First-principles data

Task: estimate the WC result for the calcium mercury iodide CaHgI2 (space group R-3m, #166) (remark: doubtful: it relaxed to a cell whose proportions differ from the given one's by over 8%).
Answer: hole mass (harmonic mean over directions) 0.424 m_e, shear modulus (Hill average) 6.67 GPa, Young's modulus (Hill average) 16.40 GPa, elastic constant C11 21.72 GPa and elastic constant C12 5.03 GPa

Task: estimate the PBEsol result for the cesium silver rhodium fluoride Cs2AgRhF6 (space group Fm-3m, #225) (remark: doubtful).
Answer: hole mass (harmonic mean over directions) 7.335 m_e

Q: What does r²SCAN give for ordered Ba0.75Sr0.25Po (space group Pm-3m, #221)?
A: The hole mass (harmonic mean over directions) is 0.331 m_e, the shear modulus (Hill average) is 16.83 GPa, the Young's modulus (Hill average) is 42.19 GPa, the energy of mixing from BaPo and SrPo in the Fm-3m structure is 14.45 meV/atom, the Poisson's ratio (Hill average) is 0.253 and the longitudinal speed of sound in a polycrystal is 2.880 km/s.

Task: estimate the r²SCAN+D3(BJ) result for the zirconium tungsten oxide ZrW2O8 (space group C2/m, #12) (remark: doubtful).
Answer: hole mass (harmonic mean over directions) 3.453 m_e

Q: What does optB88-vdW give for Mo3W2S2Se8 (space group Cm, #8)?
A: The hole mass (harmonic mean over directions) is 0.866 m_e.

Task: estimate the r²SCAN+D3(BJ) result for a sheet of 1T-HfSe2 (1-layer slab).
Answer: hole mass (harmonic mean over directions) 0.196 m_e

Q: What does r²SCAN give for Th2NSbO (space group I-4m2)?
A: The hole mass (harmonic mean over directions) is 0.313 m_e.

Q: What does PBEsol give for ordered Cd0.5Zn0.5Se (space group Pmn2_1, #31)?
A: The hole mass (harmonic mean over directions) is 0.184 m_e, the shear modulus (Hill average) is 20.66 GPa, the Young's modulus (Hill average) is 55.37 GPa, the Poisson's ratio (Hill average) is 0.340, the longitudinal speed of sound in a polycrystal is 3.920 km/s and the transverse speed of sound in a polycrystal is 1.931 km/s.

Task: estimate the PBEsol result for Rb2ZnGe (space group Cmcm).
Answer: hole mass (harmonic mean over directions) 1.242 m_e, shear modulus (Hill average) 7.20 GPa, Young's modulus (Hill average) 18.73 GPa, Poisson's ratio (Hill average) 0.301 and longitudinal speed of sound in a polycrystal 2.571 km/s

Task: estimate the LDA result for Cs2GeBr6 (space group Fm-3m, #225) (remark: doubtful).
Answer: hole mass (harmonic mean over directions) 1.458 m_e

Q: What does PBEsol give for BiSr4SbO (space group Cmcm, #63)?
A: The hole mass (harmonic mean over directions) is 0.219 m_e and the energy of mixing from Sr4Bi2O and Sr4Sb2O in the I4/mmm structure is 0.458 meV/atom.

Q: What does HISS give for Pb6Te3SeS2 (space group Pmmm) (remark: doubtful)?
A: The hole mass (harmonic mean over directions) is 0.107 m_e.

Task: estimate the LDA result for a sheet of SiAsS (space group P-1) (1 layer).
Answer: hole mass (harmonic mean over directions) 1.372 m_e

Q: What does HISS+SOC give for BiSbSe2Te (space group P2_1/m, #11) (remark: doubtful)?
A: The hole mass (harmonic mean over directions) is 0.317 m_e.

Q: What does r²SCAN+rVV10 give for ZnCaPH (space group P6_3mc, #186)?
A: The hole mass (harmonic mean over directions) is 0.413 m_e.

Q: What does MGGAC give for orthorhombic CsH2AsO4 (remark: doubtful)?
A: The hole mass (harmonic mean over directions) is 7.056 m_e.

Task: estimate the BEEF-vdW result for ZrTiS4 (space group P2/m).
Answer: hole mass (harmonic mean over directions) 0.323 m_e

Q: What does r²SCAN give for ordered Ge0.8Sn0.1Si0.1 (space group Cm, #8)?
A: The hole mass (harmonic mean over directions) is 0.048 m_e and the energy of mixing from Ge4Si and Ge4Sn in the C2/m structure is 11.04 meV/atom.

Q: What does r²SCAN give for NbTl2CsTe2Se2 (space group Fmm2, #42)?
A: The hole mass (harmonic mean over directions) is 0.461 m_e and the energy of mixing from CsTl2NbTe4 and CsTl2NbSe4 in the I-42m structure is -15.44 meV/atom.

Task: estimate the rVV10 result for a sheet of ordered InTe0.5S0.5 (space group R3m, #160) (2-layer).
Answer: hole mass (harmonic mean over directions) 0.251 m_e

Task: estimate the GLLB-SC result for ordered BeSe0.5Te0.5 (space group I-42d, #122).
Answer: hole mass (harmonic mean over directions) 0.453 m_e

Q: What does r²SCAN+D3(BJ) give for Bi6Se2S4Te3 (space group Cm, #8)?
A: The hole mass (harmonic mean over directions) is 0.787 m_e and the energy of mixing from Bi2Se2Te and Bi2S2Te in the R-3m structure is 0.588 meV/atom.

Task: estimate the PBEsol result for Cd4TeSe3 (space group P-43m).
Answer: hole mass (harmonic mean over directions) 0.121 m_e, highest zone-centre vibration of the computed cell 178.4 cm⁻¹ and energy of mixing from CdSe and CdTe in the F-43m structure 10.55 meV/atom

Task: estimate the r²SCAN+D3(BJ) result for SnSeS (space group Pc).
Answer: hole mass (harmonic mean over directions) 0.549 m_e

Q: What does HISS give for the Nb-Co-Ir-Pb compound Nb4Co3IrPb4 (space group P-43m, #215)?
A: The hole mass (harmonic mean over directions) is 0.473 m_e, the shear modulus (Hill average) is 73.07 GPa, the Young's modulus (Hill average) is 192.8 GPa, the highest zone-centre vibration of the computed cell is 274.7 cm⁻¹, the energy of mixing from NbIrPb and NbCoPb in the F-43m structure is 17.39 meV/atom and the Poisson's ratio (Hill average) is 0.320.

Task: estimate the rVV10 result for a sheet of calcium mercury bromide Ca2HgBr6 (space group C2/m, #12) (1-layer slab).
Answer: hole mass (harmonic mean over directions) 1.057 m_e

Q: What does rVV10 give for a sheet of Sn2HfS4Se2 (space group C2/m, #12) (3-layer)?
A: The hole mass (harmonic mean over directions) is 0.248 m_e.

Q: What does HSE06 give for SnSi5N8 (space group F-43m)?
A: The hole mass (harmonic mean over directions) is 0.827 m_e and the energy of mixing from Si3N4 and Sn3N4 in the Fd-3m structure is 84.66 meV/atom.

Task: estimate the r²SCAN result for GdYNb2O8 (space group I-4m2).
Answer: hole mass (harmonic mean over directions) 1.593 m_e, largest spin moment on one atom 6.753 μB and energy of mixing from GdNbO4 and YNbO4 in the I41/amd structure 0.952 meV/atom

Task: estimate the r²SCAN+D3(BJ) result for a sheet of ordered Hf0.25Zr0.75Se2 (space group R-3m, #166) (1-layer slab).
Answer: hole mass (harmonic mean over directions) 0.198 m_e

Q: What does r²SCAN give for Ta2S5 (space group C2/c)?
A: The hole mass (harmonic mean over directions) is 0.456 m_e.

Task: estimate the TASK result for ordered BaSe0.75Te0.25 (space group I4/mmm, #139).
Answer: hole mass (harmonic mean over directions) 0.556 m_e